amorphous-phase InGaZnO4, Zn atom (neighbours O at 1.92, 1.94, 1.96 and 2.15 Å; nearest metal In at 2.88 Å; 3.4 Å from the defect) at an O vacancy (charge +2; the missing O was bonded to 2 Ga and 1 Zn; nearest metals Zn at 1.8 Å, Ga at 2.2 Å, Ga at 2.3 Å, Zn at 2.9 Å and Zn at 3.4 Å) by r2SCAN ΔSCF (remark: not checked against measurements; a learned potential made the glass; without the cell's charged background, about 0.2 eV higher per unit of positive charge) -> Zn 2p XPS binding energy shift vs. the mean over Zn atoms in the defect-free film -0.12 eV